Simulation summary

r²SCAN with the gap of HSE06, with independent particles predicts that double perovskite Sr₂ScTaO₆ (P2₁/c, monoclinic) (gap: HSE06, wavelength: 1460, pitch: 656, height: 1168) has an index of refraction of the film at 1460 nm of 2.01 and a film k at 1460 nm of 0.00.